Q: What does DFT (r2SCAN) give for Ca₂Ag₅Al₅ (space group No. 47)?
A: The heat of formation is -0.29 eV per atom.